First-principles data

* GePbC3 (R-3m): SCAN+rVV10 formation enthalpy 1.22 eV atom⁻¹
* GaAlSb2 (R3m): DFT-r2SCAN computed smallest direct gap 0.634 eV
* Sc2Ag3 (I4/mmm): r2SCAN+D3(BJ)-ATM formation enthalpy -0.27 eV atom⁻¹
* BaPdGe3 (I4mm): DFT-r2SCAN formation enthalpy -0.59 eV atom⁻¹
* NaHSe (R3m): r2SCANh computed band-gap energy 3.77 eV
* MgTl2ZnF6 (Fm-3m): DFT (LDA) volume 13.3 Å³ per atom
* CaScAg2Pb2 (P-3m1): DFT-PBEsol formation enthalpy -0.35 eV atom⁻¹
* LuScSe2BrCl (Pmm2): vdW-DF volume 28.8 Å³ per atom